Calculated properties

Compound	Symmetry	System	Functional	Remark	Result
SiBCN (amorphous, 8 at% H, model formula Si28B24N54C8H10)	-	one Xe atom, at one cell's lowest site, centred 2.94 Å from the nearest atom of the undisturbed glass, closest contact Xe to H 2.95 Å	r2SCAN on r2SCAN+rVV10 geometries	not checked against measurements; the glass is a bond-switching model	insertion energy (from the gas phase, negative when bound) -0.18 eV
bare GaN(10-10)	-	C atom (in C6H18HfN3; bonded to 3 H and N; one of 6 alike) of the adsorbed product of the step Hf(NMe2)4 → Hf(NMe2)3* + NMe2*, coverage 1.01 per nm²	HSE06 ΔSCF on r2SCAN+rVV10 geometries	not checked against measurements; the product may have lower forms	carbon 1s core-electron binding-energy shift relative to C bonded to 3 H and N in gaseous Hf(NMe2)4, averaged over 8 such atoms 0.41 eV
W	Pm-3n	yttrium diffusion by exchange with a vacancy, on W's site, paired with a vacancy of W	r²SCAN	-	Bader charge on Y in the most stable configuration 1.46 e; magnetic moment of the yttrium atom in the minimum-energy configuration 0 μ_B; ground-state relaxation volume -0.4 Å³; shortest Y-W distance in the lowest-energy state 2.72 Å
transition state of the gas-phase protolysis Co(EtCp)2 + HI → Co(EtCp)I + EtCpH	-	doublet path, step 1 of 2; EtCpH: 1-ethylcyclopentadiene	ωB97X-D3(BJ)	-	interatomic distance R(Co-C) for the bond cleaved during the reaction 2.07 Å; Mayer bond order of the Co–C bond broken in the reaction 2.13; interatomic distance R(H-I) for the bond cleaved during the reaction 1.95 Å; Mayer bond order of the H–I bond broken in the reaction 0.55; Co–I separation for the bond created by the reaction 3.99 Å; Mayer bond order of the Co–I bond formed in the reaction 0.07
bare β-Si3N4(0001)	-	reaction SiH(NMe2)3 → SiH(NMe2)2* + NMe2* (dissociative adsorption), 1.50 nm² cell	r2SCAN+rVV10	charges from the smooth valence density	summed Bader charge of the atoms from the gas phase at the TS 0.06 e; total Bader charge of the atoms that came from the gas, with the products adsorbed 0.05 e
OH/H-terminated Ge(100)-(2×1) (one of each per dimer, all OH on the same side of the dimer row)	-	Cl atom (in Cl3Zr; bonded to Zr; one of 3 alike) of the adsorbed product of the step O-H* + ZrCl4 → O-ZrCl3* + HCl, coverage 0.78 per nm²	r2SCAN ΔSCF on r2SCAN+rVV10 geometries	its lab check passed, but had no case like this; the product may have lower forms	Cl 2p3/2 BE (vs. E_vac of the adsorbate-free surface, one-point calibration to experiment) 202.87 eV
amorphous As2Se3 network	-	one N2 molecule	rev-vdW-DF2 on r2SCAN+rVV10 geometries	not checked against measurements; a learned potential made the glass; in some cells one of the path's saddles is unconfirmed, so the barrier may be too low, or a lower path may be missing, or the top is approximate, as no saddle converged, or what the saddle joins is unconfirmed, or the barrier is only a lower bound for its path	median permeation barrier over 5 cells (highest point on the lowest-barrier path through the glass, relative to the free gas) 0.73 eV; overall diffusion barrier along the optimal minimum-energy path (MEP) through the glass, referenced to the lowest-energy site (5-cell median) 0.80 eV
α-cristobalite SiO2(101) surface with 4.9 single silanol groups/nm²	-	reaction O-WCl5* + NH3 → O-WCl4(NH2)* + HCl (co-reactant's ligand exchange; following O-H* + WCl6 → O-WCl5* + HCl; the grafted W is bonded to one O of the surface), 1.63 nm² cell	HSE06-D3(BJ)//r2SCAN+rVV10	-	theoretical energy gap of the unreacted thin slab including surface states 3.14 eV; pre-reaction HOMO level of the slab relative to E_vac -8.95 eV; slab ε_LUMO referenced to the vacuum level (before reaction) -5.81 eV; theoretical post-reaction bandgap of the thin slab with surface states included and any volatile product desorbed 3.37 eV; highest occupied level of the slab relative to the vacuum level after the reaction and removal of any gaseous product -8.35 eV; post-reaction slab LUMO (vs. vacuum, any volatile product removed) -4.98 eV
zinc-blende Si0.5Ge0.5	F-43m	defect pair of a missing silicon atom and a substitutional tin impurity at the germanium site, an ordered alloy, charge -1, spin 1/2, about Cs symmetry, nucleus: Sn with 3 Si at 2.73 Å and 3 Ge at 2.94 to 3.02 Å, part of the defect, 3.02 Å from the atom with the most spin	r2SCAN on HSE06 geometries	sensitive to the k-mesh	atomic spin population (Voronoi partitioning) -0.009 electrons
baddeleyite (ZrO2)	-	defect pair of a substitutional magnesium impurity at the zirconium site and a substitutional hafnium impurity at the zirconium site, charge -1, spin 1/2, about C1 symmetry, nucleus: Hf with 7 O at 2.05 to 2.23 Å, part of the defect, 2.23 Å from the atom with the most spin	PBEsol on HSE06 geometries	this charge is never the stable one; the isotropic part lacks core polarization	Hf-177 isotropic HFCC -14.2 MHz; ¹⁷⁷Hf anisotropic hyperfine parameter b (A∥ = a + 2b) -0.47 MHz
CH2NH2* → CH2* + NH2* on Pt(111)	-	-	rev-vdW-DF2	not checked against measurements	reaction energy for separately adsorbed reactants and products 0.57 eV
CoSi	P213	unsupported 0.76-nm-thick nanosheet with (111) faces, made, 12 atomic layers, unlike faces with the top one Co-terminated and cut 0.71 Å above the next Si layer, with 3 O atoms/nm² adsorbed in an ordered layer on the top face, 300 K, current along [1-21]	RPBE on rescaled r2SCAN geometries	not checked against measurements; functionals differ widely on its moments	G_ball/W (ΔE_F = -0.2 eV) 1.68 G₀/nm; G_ball/W (ΔE_F = -0.1 eV) 2.14 G₀/nm; G_ball/W (ΔE_F = +0.1 eV) 2.65 G₀/nm; G_ball/W (ΔE_F = +0.2 eV) 2.60 G₀/nm
the second intermediate in the aqueous cleavage of the Si-O bond of Si(OH)2F-OSi(OH)3 (a cluster model of SiO2) by HF	-	1 further explicit water, etchant at 1 mol/L, associative path; at this point: adduct	ωB97M-V/SMD//B3LYP-D4	-	Si–O(leaving group) Wiberg bond index 0.68; IAO atomic charge at the Si centre 2.00 e; IAO partial charge of the leaving oxygen atom -1.03 e
amorphous ternary oxide containing indium and gallium in a mole ratio of 1 to 5	-	Ga atom (bonded to 4 O; 3.03 Å from the defect) at interstitial H (charge -1; as H on metal; nearest metals Ga at 1.5 Å, Ga at 3.0 Å, Ga at 3.0 Å, Ga at 3.2 Å and Ga at 3.3 Å)	HSE06 on r2SCAN geometries	such values missed their lab check; a learned potential made the glass; usually not the lowest form at this charge	⁷¹Ga NMR quadrupolar coupling parameter C_Q -23.8 MHz
porous organosilicate glass (SiCOH) with a CH3:Si ratio of 2:3 (Si27C18O45H54 model)	-	reaction Si-CH3 + HBr → Si-Br + CH4 of one molecule with one Si-CH3 bond, at one 1.84 Å bond picked as typical, with the attacked Si bonded to 3 O and 1 C, and the leaving C to 3 H and 1 Si at angles of 110°, 111° and 111° to the bond	PBE0-D3(BJ) on r2SCAN+rVV10 geometries	barely checked against measurements; the glass is a bond-switching model; probably about 0.2 eV too low, to judge by coupled cluster on molecules	ΔE‡ (relative to the separated gas molecule and glass) 1.51 eV; energy barrier relative to the most stable pre-reaction complex at the bond 1.91 eV
gaseous SiMe(vinyl)	-	name: methyl(vinyl)silicon	binary-encounter-Bethe (BEB) theory on Hartree-Fock orbitals with an ωB97M-V threshold	this method missed its lab check	σ_max (total electron-impact ionization) 11.7 Å²